Crystal & Symmetry & Case & Functional & Result \\
\hline
orthorhombic Ti2CN & Pmmm & - & PBE & N(E) within ~0.4 eV of EF 0.298 states/eV per atom \\
Nb2CN & R-3m & -2.25% biaxial strain in the (0001) plane, other dimensions held & PBEsol & N(E) within ~0.4 eV of EF 0.396 states/eV per atom; average in-plane normal stress (+ tensile, − compressive) -18.54 GPa \\